Calculated properties

[ωB97M-V//ωB97X-D3(BJ)] ionizing collision of an electron with a free IrBr(CO)3 molecule producing Ir(CO)3 + Br⁺ + 2e (remark: not checked against measurements): thermochemical threshold energy at 0 K = 15.20 eV